Simulation summary

LiAuBi (F-43m) / the Boltzmann equation for a metal (r2SCAN, scaled by Ziman's formula, with PBEsol's spin-orbit correction) / phonon-limited resistivity at 77 K from the Ziman formula (r2SCAN, including any spin-orbit correction): 4.45 μΩ-cm